First-principles data

Q: What does DFT-r2SCAN give for a Mn-on-Cu substitution (Mn_Cu) (site 2 of 2) in Cu2Rb2Te4Ti (C222, No. 21) (1 in every 8 substituted)?
A: The net μ_spin per cell is 4 μ_B and the largest on-site spin moment is 4.176 μ_B.

Q: What does DFT-PBEsol give for a neutral vacancy on the Ca sublattice (V_Ca) in Ca2CuMg2P3 (P6_3/mmc, No. 194) (supercell of 48 atoms) (remark: doubtful)?
A: The net μ_spin per cell is 0.183 μ_B and the largest on-site spin moment is 0.018 μ_B.

Q: What does DFT-HSE06 give for a neutral Na-on-Sn antisite (Na_Sn) (3-fold site) in ordered K0.5Na0.5SnCl3 (R3, No. 146) (supercell of 30 atoms) (remark: doubtful)?
A: The net μ_spin per cell is 0.500 μ_B and the largest on-site spin moment is 0.169 μ_B.

Q: What does DFT-PBEsol give for a Sr-on-Na substitution (Sr_Na) in BCNa (P6_3/mmc, No. 194) (x_Sr = 7.14%) (remark: doubtful: the moment doesn't fit the electron count, so bands are partly filled on this k-mesh)?
A: The net μ_spin per cell is 0.528 μ_B and the largest on-site spin moment is 0.049 μ_B.